DFT results

1. zinc-blende ZnS (F-43m): DFT-r2SCAN (remark: doubtful: it includes the strain energy of another functional's geometry) total energy with respect to the R3m structure (form 1) -0.72 meV/atom